{"compound": "β-ZrF4(100)", "system": "reaction Zr* + F* + iPrOH(g) → Zr(OiPr)* + HF(g) at a top Zr atom (originally bonded to 6 F), 1.54 nm² cell", "method": "RPBE//r²SCAN+rVV10", "remark": "not checked against measurements", "reaction energy ΔE for taking up the ligand [eV]": 0.15}